Simulation summary

Within r2SCAN meta-GGA, GaLa₂Si₂ (space group C2/m, no. 12) is found to have a volume per atom of 24.3 Å³ per atom.